Computed values

Formula; Space group; System; Functional; Remark; Result
O vacancy with added N near the amorphous HfO2/amorphous SiO2 interface; -; within non-crystalline HfO2, 1.2 Å from interface no. 1; HSE06; "one site in one model; a nearby site is lower; a lower state of another sort isn't counted; a lower structure may be missing; includes a wider rearrangement of the stack; not checked against measurements"; binding energy of N relative to a free N atom (positive if bound), charge state +2 before and after binding 2.79 eV
second transition state in the aqueous cleavage of the Si-O bond of SiF3-OZr(OH)3 (a cluster model of a silicate of Zr) by acid hydrolysis with H3O⁺; -; "3 further explicit waters, etchant at 1 mol/L, associative path; at this point: H transfer"; B3LYP-D4/C-PCM; -; "r(Si–O_leaving) 1.659 Å; magnitude of the unstable-mode frequency 236 1/cm"
bilayer of α-In2Se3-type Ga2Te3 (fourfold side up) on α-In2Se3-type Ga2Te3 (fourfold side down) in AbBcA CaBbC stacking; -; stacking listed bottom to top, anions in uppercase; HSE06 on r2SCAN+rVV10 geometries; "not checked against measurements; a layer's own planes slip at some shifts, so it may keep its form only by symmetry"; "valence-band maximum (VBM) aligned to the vacuum above the slab (at a fraction 0.30 of the Γ→M line) -4.611 eV; layer 1 contribution to the VBM (layers counted from the bottom) 50 %; layer 2 contribution to the VBM (layers counted from the bottom) 50 %; conduction band minimum at M relative to the top vacuum level -4.123 eV; fraction of the CBM state localized on layer 1 from the bottom 50 %; fraction of the CBM state localized on layer 2 from the bottom 50 %"
orthorhombic Al2Ti; Cmmm, #65; randomly placed Ti atoms on Al sites, starting from ferromagnetic order, with defects on 9% of aluminum positions, or 6.2 out of 100 sites in the crystal; LDA on PBEsol geometries; relaxed without spin; N(EF) 0.67 states/(eV atom)
VN; P-6m2; Au migration by the vacancy mechanism, on N's site, paired with a vacancy of N; PBEsol on r2SCAN geometries; not checked against measurements; solute–vacancy binding energy (positive = attractive) 1.13 eV
reaction Rh(EtCp)(chd)(g) + 13/2 O3(g) → Rh(s) + C6H6(g) + 7 CO2(g) + 11/2 H2O(g); -; chd: 1,3-cyclohexadiene; optB88-vdW//rev-vdW-DF2; this method missed its lab check, putting depositions too far uphill; "electronic energy change of the reaction, ΔE -49.71 eV; reaction Gibbs energy at 200 °C with all gaseous species at partial pressures of 1 bar -53.55 eV; reaction Gibbs energy at 300 °C with all gaseous species at partial pressures of 1 bar -54.39 eV; reaction Gibbs energy at 400 °C with all gaseous species at partial pressures of 1 bar -55.23 eV"
single interstitial Pd atom in a-Si3N4; -; q = +1, midgap Fermi level, mean over the most stable site in each supercell; PBEsol on r2SCAN geometries; "not checked against measurements; a learned potential made the glass; the guest binds to a flaw of the glass in some cells"; "solution energy referenced to bulk Pd 1.96 eV; solution energy referenced to the isolated Pd atom -2.48 eV"
reaction Al(N(CH3)2)2(Cp)* → Al(N(CH3)2)2* + (Cp)* on Al/Cu-terminated η2-CuAl(001) (axes b < c < a); -; -; optB88-vdW//rev-vdW-DF2; "the same calculation in rev-vdW-DF2 missed its lab check; an adsorbate's ring lies on the surface, and has nearly left its metal; the barrier may be too low, as DFT didn't follow the whole path"; intrinsic activation energy of the surface step, from the adsorbed reactant 0.85 eV
SiO2(101) surface (α-cristobalite) bearing 4.9 OH/nm² as single silanols; -; "reaction O-Cu(dmap)* + H2O → O-Cu(OH)* + Hdmap (co-reactant's ligand exchange; following O-H* + Cu(dmap)2 → O-Cu(dmap)* + Hdmap; the grafted Cu is bonded to one O and one OH of the surface; dmap = 1-dimethylamino-2-propoxo), in-plane supercell area 1.63 nm²"; transition-state theory on RPBE//r2SCAN+rVV10; "r2SCAN+rVV10 missed its lab check on barriers; the products lie above the transition state; the reference surface relaxed to a lower form"; "log rate (base 10, s⁻¹ per free site) with the gas at 1 Torr as the initial state, at 100 °C -5.4; log rate (base 10, s⁻¹ per free site) with the gas at 1 Torr as the initial state, at 200 °C -3.8; log rate (base 10, s⁻¹ per free site) with the gas at 1 Torr as the initial state, at 300 °C -2.8; log rate (base 10, s⁻¹ per free site) with the gas at 1 Torr as the initial state, at 400 °C -2.1; log₁₀ of the first-order rate constant for reaction from the adsorbed state, in s⁻¹, at 100 °C 1.6; log₁₀ of the first-order rate constant for reaction from the adsorbed state, in s⁻¹, at 200 °C 3.9"
clean monoclinic HfO2(-111) slab; -; "surface Hf atom (bonded to 6 O, and to N of the adsorbate; 0.9 Å below the adsorbate-free surface's top heavy atom; one of 2 alike) beside the adsorbed product of the step SiH(NMe2)3 → SiH(NMe2)2* + NMe2*, 0.76 nm⁻² coverage"; PBEsol ΔSCF on r2SCAN+rVV10 geometries; "its lab check passed, but had no case like this; the product may have lower forms; less sure for a transition metal in a compound"; EB(Hf 4f7/2) − EB(substrate Hf 4f7/2) 0.21 eV
bare Ir(111); -; ordered monolayer of the phosphonic acid C11H26NO3P (R-PO(OH)2 → RPO3H* + ½ H2, R = 11-aminoundecyl), 5.24 molecules per nm², 1 per cell; rev-vdW-DF2; "this kind of calculation missed its lab check; such changes were mostly too negative"; Φ_coated − Φ_uncoated -3.04 eV
wurtzite GaN; P6_3mc, #186; B_Ga-Li_Ga associate, charge -1, spin 1/2, about C1 symmetry, nucleus: Ga with 4 N at 1.93 to 2.00 Å, 4.38 Å from the atom with the most spin; r2SCAN on HSE06 geometries; -; "CQ(⁶⁹Ga) 9.21 MHz; atomic spin population (Voronoi partitioning) 0.012 electrons"
zinc-blende InP; F-43m; P on In's site next to S on P's site, charge +1, C3v symmetry, local vibrational mode: the 3rd highest of 6 found about its light atoms, 2-fold degenerate, in a phonon gap; r2SCAN; further local modes may be missing; "mode kinetic energy fraction on the defect S 0.20; weight in the mode's kinetic energy distribution (KED) of a single P at 2.27 Å from the defect P, highest of 3 such atoms 0.09; proportion of the mode's vibrational kinetic energy localised on one P neighbour 2.27 Å from the P of the defect (2nd highest of 3 such neighbours) 0.09; mode kinetic energy fraction on the 3rd largest contributor of the 3 P neighbours 2.27 Å from the defect's P 0.08; fractional contribution of a nearby phosphorus atom to the kinetic energy of the mode (greater of 2 such contributions) 0.04; squared amplitude of the normalized mass-weighted eigenvector on a nearby P atom (smaller value of 2 such atoms) 0.04"
Ta solute at the Σ9(114)[1-10] STGB in fcc Cu; -; one segregated atom for every 1.08 nm² of boundary; r2SCAN; only its sign was checked against measurements; "Rice-Wang strengthening energy per solute atom (positive = strengthening, negative = embrittling), solute left at its as-cleaved site 0.56 eV; change in work of separation per area, solute retained at the site exposed by cleavage 0.08 J/m^2"
HfZrO4; Pc, #7; N_O-Si_Hf associate, polar orthorhombic phase, Hf and Zr in alternate (001) planes, charge +2, spin 1/2, on the O site with 2 Hf and 2 Zr at a mean 2.19 Å, about C1 symmetry, nucleus: Si with 3 O at 1.64 to 1.66 Å and 1 N at 1.81 Å, part of the defect, 1.81 Å from the atom with the most spin; DD-PBE0 on HSE06 geometries; the isotropic part lacks core polarization; "isotropic ²⁹Si hyperfine parameter A_iso 25.7 MHz; silicon-29 dipolar hyperfine coupling constant (A∥ − A_iso)/2 0.69 MHz"
clean TiN(100); -; "C atom (bonded to H, 2 C and Mg; one of 6 alike) of intact adsorbed MgCp2, 0.86 nm⁻² coverage"; r2SCAN ΔSCF on r2SCAN+rVV10 geometries; "its lab check passed, but had no case like this; partly dissociated, with a bond stretched by over 18%; the hole is probably overscreened in this small cell; a charge-transfer final state, so the main line may lie higher"; C 1s core-level binding energy relative to EF (calibrated against one experimental peak) 285.41 eV